First-principles data

| crystal | symmetry | system | functional | remark | result |
|---|---|---|---|---|---|
| 4H-carborundum | P63mc, hexagonal | defect pair of a Ga atom occupying a Si lattice site and the H interstitial, 4H polytype, charge -1, spin 1/2, on the quasi-cubic site of Si, about Cs symmetry | HSE06 | this charge is never the stable one | total spin population on the C atoms 0.34 electrons; total spin population on the Ga atoms 0.01 electrons; total spin population on the H atoms 0.48 electrons; total spin population on the Si atoms 0.16 electrons |
| C | Fd-3m | Na on C's site, charge 0, spin 3/2, about Td symmetry | DD-PBE0 on HSE06 geometries | - | total spin population on the C atoms 2.84 electrons; total spin population on the Na atoms 0.16 electrons |